Within HISS, a germanium dangling bond back-bonded to three O atoms with an F atom added, near the interface of GeO₂ on germanium(001) (z = 3.6 Å into amorphous GeO₂, with z = 0 at interface 2) (remark: one site in one model; a nearby site is lower; a lower state of another sort isn't counted; the site was built around H, so may be tight; a lower structure may be missing; not checked against measurements) is found to have a binding energy (positive if bound) relative to a free F atom (charge 0 before and after) of 5.35 eV and a binding energy (positive if bound) relative to a free F atom (Fermi level at mid-gap of Ge) of 5.35 eV. C on Si's site with added F near the interface of nitrided SiO2 on the polar faces of 4H-SiC (5.8 Å into 4H-SiC from interface 1, Si face (0001) of 4H-SiC against nitrided SiO₂) was studied in r²SCAN (remark: one site in one model; not checked against measurements), where its binding energy (positive if bound) relative to a free F atom (charge +1 before and after) equals 1.54 eV, its binding energy (positive if bound) relative to a free F atom (charge 0 before and after) equals -0.36 eV, its binding energy (positive if bound) relative to a free F atom (charge -1 before and after) equals 1.30 eV, its binding energy (positive if bound) relative to a free F atom (Fermi level at the VBM of 4H-SiC) equals 1.26 eV, its binding energy (positive if bound) relative to a free F atom (Fermi level at mid-gap of 4H-SiC) equals -0.04 eV and its binding energy (positive if bound) relative to a free F atom (Fermi level at the CBM of 4H-SiC) equals 0.95 eV.